Simulation summary

According to RPBE on rescaled r2SCAN geometries, the W_Ru-O_i pair in ruthenium (space group P63/mmc) (96-site supercell, 3.14 Å apart, sharing 2 host neighbours, O beside 4 Ru) (remark: not checked against measurements; the interaction reaches far, so further shells and periodic images may matter) has a binding energy (positive for attraction) of -0.070 eV.